Computed values

We ran GGA-PBEsol on a single Cu adatom at an A step (with a square microfacet) of Ru(0001) and found that its distance to the nearest Ru atom (at the step's foot) is 2.50 Å, its Bader charge (at the step's foot) is 0.03 e and its magnitude of its Hirshfeld spin moment (at the step's foot) is 0.00 μB.
When the Sn–vacancy complex (Sn_Si–V_O) in α-quartz SiO2 in P3221 (charge -1, spin 1/2, about C1 symmetry, nucleus: O with 2 Si at 1.60 to 1.64 Å, 3.5 Å from the atom with the most spin) is calculated with r²SCAN on HSE06 geometries (remark: in a test radical the isotropic part was over 25% off the all-electron value), the isotropic ¹⁷O hyperfine coupling a is -33.0 MHz and the axial ¹⁷O hyperfine coupling b (A∥ = a + 2b) is -2.21 MHz.
When a shorted capacitor of polar (Pca21) ZrO2 (001) between N-ended WN(0001) electrodes (8 cation planes thick, NiAs-type WN strained to fit the film, abrupt single-domain model, polarization counted from cubic fluorite) is calculated with TASK on r²SCAN+rVV10 geometries (remark: the same calculation in r2SCAN+rVV10 missed its lab check; the electrode is strained by up to 6.8%; an electrode reconstructed; includes any change in the interface's bonding), the change in the electron barrier on polarization switching (pointing away from the electrode minus toward it) is -1.81 eV.
When amorphous Si4O5N2 with one added Mo atom (total charge 0, sample mean over the set of cells) is calculated with r²SCAN (remark: a learned potential made the glass), the Bader charge of Mo (at the transition state of migration) is 0.90 e, the net spin moment (at the transition state of migration) is 4 μB, the distance from Mo to its nearest atom (at the transition state of migration) is 2.21 Å and the strain energy of the glass (at the transition state of migration) is 3.28 eV.
When the etch step (*Si)2(*SiH)SiF + HF(g) + NH3(g) → (*Si)2SiF2 + *SiH2 + NH3(g) (HF breaking the Si-Si dimer bond, with NH3 as the proton's relay) on (2×1) Si(100) with H on every dimer atom, one each (1.18 nm² surface cell) is calculated with r²SCAN+rVV10 (remark: not checked against measurements), the co-adsorption energy of both molecules before reaction (negative if bound) is -1.02 eV, the reaction energy (from the separated reactants to the separated products) is -1.59 eV, the reaction energy (from the separated reactants to the adsorbed products, before desorption) is -1.79 eV and the desorption energy of the gaseous product is 0.20 eV.
When a Mg substitutional on Al (Mg_Al) in Al1 Sb1 (1×10²⁰ cm⁻³ of defects in the -1 charge state, neglecting phonon-carrier scattering) is calculated with r²SCAN + T-matrix and Boltzmann transport (remark: this method missed its lab check on dopants that give free carriers; the defect's scattering is probably a little low), the lattice thermal conductivity at 300 K (with only the defect's force-constant change) is 35.3 W/(m K).
When a Zr substitutional on Si (Zr_Si) in beta-Si3N4 (charge -1, spin 1/2, about Cs symmetry, nucleus: N with 3 Si at 1.73 to 1.76 Å, 3.16 Å from the atom with the most spin) is calculated with HSE, the net p spin on the atom (in its PAW sphere) is 0.013 electrons.
When the bond scission of adsorbed CH3CH2CH2C that gives CH3CH2CHC* and H* on tungsten (110) is calculated with r²SCAN+rVV10//rev-vdW-DF2 (remark: not checked against measurements), the reaction energy (each species adsorbed separately) is -0.28 eV.
We ran optB88-vdW//rev-vdW-DF2 on Ni(dmap)2 adsorbed on Ni/Si-terminated NiSi(111) precovered with 2.6 Si per nm² (1.54 nm² cell, dmap: 1-dimethylamino-2-propoxide) (remark: the same calculation in rev-vdW-DF2 missed its lab check on clean surfaces; an adsorbed state may be short-lived; it binds differently on the clean surface) and found that its change in adsorption energy from the clean surface (positive if weaker) is 0.75 eV.
We ran GGA-PBEsol on a Sn interstitial (Sn_i) in A-La2O3 (at the global minimum of its migration energy profile) (remark: a rival form or path lies close; not checked against measurements) and found that its lowest principal value of the elastic dipole (positive if it expands the crystal) (charge +4, Fermi level at the valence band top) is 15.1 eV, its middle principal value of the elastic dipole (positive if it expands the crystal) (charge +4, Fermi level at the valence band top) is 15.1 eV and its highest principal value of the elastic dipole (positive if it expands the crystal) (charge +4, Fermi level at the valence band top) is 28.8 eV.
When single Sb adatom on a free-standing pristine 1T-SnS2 monolayer (landing site, 48 atoms in the sheet supercell) is calculated with r²SCAN+rVV10 (remark: the spin state depends on the k-mesh), the highest filled level relative to the vacuum (on the atom's side) is -5.17 eV and the lowest empty level relative to the vacuum (on the atom's side) is -4.89 eV.
When MoO2I2 + 3/2 HCHO → Mo + 3/2 CO2 + 1/2 H2O + 2 HI (Mo solid, all other species in the gas phase) is calculated with optB88-vdW//rev-vdW-DF2 (remark: this method missed its lab check, putting depositions too far uphill), the electronic reaction energy is 0.32 eV, the reaction free energy with each gas at 1 bar (200 °C) is -0.55 eV, the reaction free energy with each gas at 1 bar (300 °C) is -0.71 eV and the reaction free energy with each gas at 1 bar (400 °C) is -0.87 eV.